monoclinic ZnSc₆Se₃S₂ in C2/m was studied in DFT-r2SCAN, where its mean Bader charge on zinc atoms equals -1.93 e, its mean Bader charge on scandium atoms equals 1.59 e, its mean Bader charge on selenium atoms equals -1.47 e and its mean Bader charge on sulfur atoms equals -1.61 e.

triclinic KCrAs₂O₇ in P1̄ was studied in r2SCAN+U, where its mean Bader charge on potassium atoms equals 0.89 e, its mean Bader charge on chromium atoms equals 1.98 e, its mean Bader charge on arsenic atoms equals 2.82 e and its mean Bader charge on oxygen atoms equals -1.22 e.

Within DFT-r2SCAN, rhombohedral Pd₄Zn in R3̄m is found to have a mean Bader charge on palladium atoms of -0.12 e and a mean Bader charge on zinc atoms of 0.47 e.

monoclinic AcPdScSe₃ in P2₁/m was studied in DFT-r2SCAN, where its mean Bader charge on palladium atoms equals -0.26 e, its mean Bader charge on scandium atoms equals 1.76 e, its mean Bader charge on actinium atoms equals 1.94 e and its mean Bader charge on selenium atoms equals -1.15 e.

CsNa2BiCl6 in R3 was studied in r2SCAN+rVV10, where its mean Bader charge on cesium atoms equals 0.88 e, its mean Bader charge on sodium atoms equals 0.88 e, its mean Bader charge on bismuth atoms equals 1.75 e and its mean Bader charge on chlorine atoms equals -0.73 e.

hexagonal Ca₃IrIn₃Ge₂ in P6̄2m was studied in DFT-r2SCAN, where its mean Bader charge on calcium atoms equals 1.37 e, its mean Bader charge on iridium atoms equals -1.65 e, its mean Bader charge on indium atoms equals 0.13 e and its mean Bader charge on germanium atoms equals -1.41 e.

Within DFT-r2SCAN, BaSr2Mg in I4/mmm is found to have a mean Bader charge on barium atoms of 0.76 e, a mean Bader charge on strontium atoms of 0.33 e and a mean Bader charge on magnesium atoms of -1.43 e.

Within DFT-r2SCAN, Ba3CdGe2O8 in P-3m1 is found to have a mean Bader charge on barium atoms of 1.61 e, a mean Bader charge on cadmium atoms of 1.38 e, a mean Bader charge on germanium atoms of 2.39 e and a mean Bader charge on oxygen atoms of -1.37 e.